r2SCAN+rVV10 with HSE06 band edges gives a film of tetragonal Sr₂TiO₄(001) on cubic NbRuSb(100) a hole barrier from Sr₂TiO₄ into NbRuSb of -2.26 eV and an electron barrier from NbRuSb into Sr₂TiO₄ of 0.278 eV. r2SCAN with HSE06 band edges gives LuMo on amorphous ZrO2 (remark: a learned potential made the glass; doubtful) a p-SBH of 4.34 eV. r2SCAN+rVV10 gives a B2 NdZn(110)/monoclinic ScAl₃N₄(010) [wurtzite (11-20)] stack a shortest interatomic distance across the interface of 2.08 Å and an interface dipole Δ of 0.453 eV. r2SCAN with HSE06 band edges predicts that Ta5Si3 on Ge(111) has an n-SBH of 0.639 eV and a p-SBH of 0.0132 eV. r2SCAN+rVV10 predicts that a rhombohedral BaNiF₆(112̄0)/rhombohedral LaSb₅O₁₂(101̄1) stack has a work of interfacial separation of 0.654 J/m^2, a shortest interatomic distance across the interface of 1.85 Å and an interface dipole Δ of 0.980 eV. r2SCAN with HSE06 band edges gives Ta₃Ti on top of amorphous HfO₂ (remark: a learned potential made the glass; doubtful) a p-SBH of 4.17 eV. a dielectric-dependent hybrid + SOC gives Ba0.5Pb0.5Zr0.5Ti0.5O3/BaTiO3 on BaTiO3(001) a hole barrier from Ba₀.₅Pb₀.₅Zr₀.₅Ti₀.₅O₃ into BaTiO₃ of 0.382 eV, a calculated energy gap of Ba₀.₅Pb₀.₅Zr₀.₅Ti₀.₅O₃ of 3.40 eV and a calculated energy gap of BaTiO₃ of 3.19 eV. DFT (r2SCAN) predicts that the a-SiO₂/a-HfO₂ interface with Bi–Ge oxide interlayer (cation ratio 75:25) (remark: a learned potential made the glass) has a Vth change of -0.637 V, a thickness increment Δt of 3.05 Å and a ΔE per cation vs. crystalline oxide of -0.266 eV. r2SCAN+rVV10 predicts that Fm-3m PbSe(100) on P4/nmm SrTiN2(001) has a work of interfacial separation of 0.611 J/m^2, a shortest interatomic distance across the interface of 2.40 Å and an interface dipole Δ of 1.31 eV. r2SCAN+rVV10 gives a C49 ZrSi₂(010)/tetragonal AgAlSe₂(103) stack a shortest interatomic distance across the interface of 2.50 Å and an interface dipole Δ of -1.47 eV. hybrid DFT (HSE06) predicts that GaPO₄ (No. 20) has a HSE06 Fermi surface complexity factor for electrons of 1, a HSE06 conduction-band effective mass in the light-mass direction of 0.53 m_e, a HSE06 electron effective mass along the heaviest direction of 0.54 m_e, a minimum vertical separation between the two lowest conduction bands near the CBM (HSE06) of 2.5 eV, an assured Fermi surface complexity factor for electrons from HSE06 of 1 and an assured electron density-of-states effective mass (HSE06) of 0.52 m_e. r2SCAN+rVV10 with HSE06 band edges gives an α-Al(111) contact to rhombohedral RbTbS₂(101̄4) (remark: this method failed a lab check: a barrier's change between two metals on one substrate; 4f levels left out) an n-SBH of 0.822 eV and a p-SBH of 2.30 eV.